AM05 run on PtNiGeSi (space group P21/m) finished: ΔEf = -0.52 eV per atom
r²SCAN run on HgZn5S6 (space group P3m1) (remark: doubtful: it includes the strain energy of another functional's geometry) finished: ΔEf = -0.86 eV per atom
r²SCAN run on ZrHfS4 (space group R-3m) finished: ΔEf = -1.49 eV per atom
r²SCAN+rVV10 run on Ni₆SiS₂ (space group I4mm, No. 107) (remark: doubtful: it includes the strain energy of another functional's geometry) finished: ΔEf = -0.44 eV per atom
LDA run on Cu2AlGaO4 (space group Imm2) (remark: doubtful: it includes the strain energy of another functional's geometry) finished: ΔEf = -2.02 eV per atom
PBE+D3(BJ) run on WMo₃S₆Se₂ (space group Pm, No. 6) finished: ΔEf = -0.91 eV per atom
PBE run on MoTiB2 (space group I41md) finished: ΔEf = -0.80 eV per atom
PBEsol run on KTiSe₂ (space group R3m, No. 160) finished: ΔEf = -1.20 eV per atom